Simulation summary

BiInSb2Te6 (space group C2, no. 5), Imm2 order with 67% unlike pairs / DFT-LDA / density of states within about 0.4 eV of the Fermi energy: 0.448 states/eV per atom
NbMo2O6 (space group P42/mnm, no. 136), -3% biaxial strain in the (100) plane / GGA-PBEsol / density of states within about 0.4 eV of the Fermi energy: 0.412 states/eV per atom / ΔE vs. the undeformed cell: 15.69 meV per atom / mean in-plane stress σ∥ (positive = tensile): -7.601 GPa
CoPd2PtGe8 (space group C2, no. 5) / HSE / density of states within about 0.4 eV of the Fermi energy: 0.256 states/eV per atom
Pd3PtCu4 (space group Im-3m, no. 229) / r2SCAN+SOC / density of states within about 0.4 eV of the Fermi energy: 0.991 states/eV per atom
Mo2WPt6Cu3 (space group Cmmm, no. 65), -2% biaxial strain in the (001) plane / HISS / density of states within about 0.4 eV of the Fermi energy: 0.394 states/eV per atom
CoIn2 (space group Fddd, no. 70), at 2.5 GPa / HSE / density of states within about 0.4 eV of the Fermi energy: 0.441 states/eV per atom
AgYPo2 (space group P4/mmm, no. 123) / DFT-LDA / density of states within about 0.4 eV of the Fermi energy: 0.341 states/eV per atom
TaSe5 (space group Cmcm), -1% biaxial strain in the (100) plane / HSE06+D3(BJ) / density of states within about 0.4 eV of the Fermi energy: 0.261 states/eV per atom / ΔE vs. the undeformed cell: 1.229 meV per atom / mean in-plane stress σ∥ (positive = tensile): -0.869 GPa
Ag3Rh3Ir6Al4 (space group Cm, no. 8), at 4 GPa / HSE / density of states within about 0.4 eV of the Fermi energy: 0.571 states/eV per atom
Tl4Ga4SeSTe6 (space group Pm) / GGA-PBEsol / density of states within about 0.4 eV of the Fermi energy: 0.322 states/eV per atom
Mg12Ag2AlGa (space group Cmmm, no. 65), +1% biaxial strain in the (001) plane, other dimensions held / mBEEF / density of states within about 0.4 eV of the Fermi energy: 0.374 states/eV per atom
Sr2HfBiO6 (space group P21/c, no. 14) / vdW-DF2 / density of states within about 0.4 eV of the Fermi energy: 0.216 states/eV per atom